Computed values

Formula; System; Theory; Remark; Result
Fe at the coincidence interface of Cu(111) with Ti-terminated TiN(111); one solute atom per 0.66 nm², matched at 4:3 surface cells, rotated by 30°, TiN strained by -2.4% and -2.4%; RPBE; "not checked against measurements; an idealized interface, with no sites tried inside the TiN"; segregation energy at the preferred site with respect to the substitutional position in bulk Cu (negative = exothermic) -0.33 eV
grain-boundary Ta in fcc Cu (Σ27 symmetric tilt, (115) plane, [1-10] axis); substituting for Cu 0.3 Å from the boundary plane, one solute atom per 1.00 nm²; DFT (r2SCAN); this method missed its lab check; E_seg relative to a substitutional site in bulk Cu (negative if bound) -0.02 eV